water-solvated SiF$_3$-OZr(OH)$_3$, unreacted, with the bond to be attacked shown as a dash / ωB97M-V/SMD//B3LYP-D4 / Si-O Wiberg bond order (bond to the leaving group): 0.90 / intrinsic atomic orbital charge on the central Si: 2.12 e / intrinsic atomic orbital charge on the leaving O: -0.98 e / HOMO energy: -11.556 eV / LUMO energy (may be a diffuse state): 0.479 eV
third transition state in the aqueous cleavage of the Si-O bond of Si(OSiH3)2(OH)-OH (a cluster model of SiO2) by two HF, 3 further explicit waters, etchant at 1 mol/L, its parts already together, associative path; at this point: Si-O breaks / ωB97M-V/SMD//B3LYP-D4 / Si-O Wiberg bond order (bond to the leaving group): 0.20 / intrinsic atomic orbital charge on the central Si: 1.96 e / intrinsic atomic orbital charge on the leaving O: -0.74 e